InSb2Te in R-3m
functional: r2SCAN+rVV10
formation energy from the elements: 0.02 eV/atom

rhombohedral CaPbSe₂ in R3̄m
functional: rev-vdW-DF2
formation energy from the elements: -1.31 eV/atom

orthorhombic MgO₃Zn₂ in Cmc2₁
functional: HSE06
formation energy from the elements: -1.94 eV/atom

Er2Ge2O7 in C2/m
functional: r2SCAN
formation energy from the elements: -2.85 eV/atom

cubic Li₃Si in Fm3̄m
functional: r2SCAN
formation energy from the elements: -0.22 eV/atom

orthorhombic AuK₂NbO₄ in Amm2
functional: r2SCAN+rVV10
formation energy from the elements: -2.12 eV/atom

SbPO4 in P21/m
functional: r2SCAN+rVV10
formation energy from the elements: -2.07 eV/atom

triclinic Cl₄O₂RbRe in P1, NM calculation
functional: r2SCAN+rVV10
formation energy from the elements: -1.45 eV/atom